Calculated properties

DFT (r2SCAN) gives the neutral Pt_Si defect (site 4 of 8) in NiPtSi8Ti6 (Pm) (pure-element reservoirs, 32-atom supercell) an energy of formation of -0.7 eV.